Calculated properties

| crystal | symmetry | case | method | result | measured |
|---|---|---|---|---|---|
| delafossite CuFeO2 | R-3m | gap: HSE06, wavelength: 589, thickness: 30 | r2SCAN+U with independent particles and HSE06's gap, at long wavelengths | static refractive index in the independent-particle approximation 2.58; static birefringence Δn (IPA) 0.110 | - |
| (01-12) K2Mg2Zn15 surface | R-3m | - | DFT-r2SCAN | surface energy γ 0.65 J/m² | - |
| Ga3LiP4Sn | P63mc | - | r2SCAN+rVV10 | elastic shear modulus 33 GPa; E 83 GPa | - |
| ScAsTe3 | C2/m | - | r2SCAN+rVV10 | density ρ 5.59 g/cm3; decomposition energy ΔEd (compound minus competing phases) 25 meV atom⁻¹; cohesive energy of the solid 3.66 eV atom⁻¹ | - |
| Be6Ge2O12Ti | P-1 | - | DFT-r2SCAN | cell volume per atom 9.6 Å³ per atom | - |
| HfO4Se | Pnma | - | r2SCAN+D4 | cell volume per atom 14.6 Å³ per atom | - |
| O6Pt2V | P42/mnm | - | r2SCAN+U | E_form -1.34 eV atom⁻¹ | - |
| Ag2MgSiTe4 | I-42m | temperature: 300 | DFT-r2SCAN | largest eigenvalue of κ_lat (r2SCAN, phonon BTE, T = 300 K) 1.28 W/m-K; average lattice thermal conductivity κL at 300 K without isotope scattering (Boltzmann transport equation, r2SCAN) 1.18 W/m-K; four-phonon contribution to the total scattering rate of heat-carrying phonons at 300 K (r2SCAN) 25 %; mean free path above which phonons carry half of the heat at 300 K (Boltzmann transport, r²SCAN) 26.5 nm; BTE-calculated LTC along the a axis at 300 K using r2SCAN 1.28 W/m-K; κph(300 K) parallel to b from the Peierls–Boltzmann equation at the r²SCAN level 1.28 W/m-K | - |
| MnGeO4 | Pmmm | - | DFT-r2SCAN | density ρ 5.73 g/cm3; decomposition energy ΔEd (compound minus competing phases) 3 meV atom⁻¹; cohesive energy of the solid 4.99 eV atom⁻¹ | - |
| Li3Rh3SiSn2Zr3 | Imm2 | - | r2SCAN+rVV10 | elastic shear modulus 76 GPa; E 194 GPa | - |
| Ba3GaO5 | I4/mcm | - | DFT-r2SCAN | magnetic moment per atom 0.11 μB per atom | - |
| CaNaS3Tm | Imm2 | - | r2SCAN+rVV10 | elastic shear modulus 43 GPa; E 105 GPa | - |
| BiCoO5P | P21/c | - | r2SCAN+U | maximum atomic magnetic moment μ_max 2.61 μB; saturation magnetisation μ_0M_s 0.00 T; energy of the lowest non-ferromagnetic order relative to the ferromagnetic state -3 meV per magnetic atom | - |
| Ni2O6Si | P-31m | - | r2SCAN+U+rVV10 | density ρ 5.52 g/cm3; decomposition energy ΔEd (compound minus competing phases) 310 meV atom⁻¹ | - |
| HgPd4Pm | F-43m | - | r2SCAN, at 300 K with vibrations | mean atomic volume at T = 300 K (r²SCAN, lattice vibrations included) 18.44 Å³ per atom | - |
| (010) AlAsO4 surface | P2/c | - | DFT-r2SCAN | surface energy γ 1.08 J/m² | - |
| Hf2N4Zr | Cmcm | - | AMSET without the carriers' screening of phonons (r2SCAN's bands fitted to HSE06's, with spin-orbit coupling) | μn at 300 K from AMSET 147 cm² V⁻¹ s⁻¹; peak n-type thermoelectric power factor S²σ at 300 K from AMSET 6.6 μW/(cm K²); AMSET-predicted Seebeck coefficient α at 300 K for 10¹⁹ cm⁻³ electron doping -197 uV/K; ZT at optimal n-type doping (T = 300 K, assumed κL) 0.19; AMSET-calculated n-type mobility at 300 K along the axis with the second-highest mobility 114 cm² V⁻¹ s⁻¹; Fröhlich scattering rate for electrons in the pristine material at 300 K 24.5 per ps | - |
| Ca4MgIr | F-43m | - | DFT-r2SCAN | width of the photon-energy interval showing hyperbolic behaviour 0.00 eV; C* (CIE L*C*h) 1; CIELAB lightness 80; CIE a* 1; CIE b* 1; lowest plasma energy Ep over electric-field directions 2.09 eV | - |
| (PH4)Cl·3HF | R3 | wavelength: 1064 | crystal optics for second-harmonic generation (r2SCAN+rVV10's bands, shifted to HSE06's gap) | refractive-index anisotropy at 1064 nm 0.012 | - |
| CoGeTh | Pnma | - | DFT-r2SCAN | transport spin polarization (negative if minority spins dominate) 7 %; smallest principal value of the plasma frequency tensor 1.13 eV; max. eigenvalue of the ωp tensor 1.57 eV; electron mean free path–resistivity product λρ_0 91.3 10⁻¹⁶ Ω m²; resistivity–mean free path product along the most favorable axis 67.8 10⁻¹⁶ Ω m²; worst-axis ρλ product 121.1 10⁻¹⁶ Ω m² | - |
| LiPt4Te4 | R-3m | - | r2SCAN+D4 | elastic shear modulus 30 GPa; E 78 GPa | - |
| AgGe2AsP2 | Cmc21 | - | Meep, on r2SCAN with the gap of HSE06 | WGP extinction ratio at 365 nm 38.9 dB; transmission of the wire grid at 365 nm 62 % | - |
| Nb3O6Ti | P6322 | - | DFT-r2SCAN | E_form -2.74 eV atom⁻¹ | - |
| (100) SZn surface | Pnma | - | r2SCAN+D4 | E_vac − E_VBM 6.62 eV | SZn (phase not stated): ionisation energy = 7.6 eV |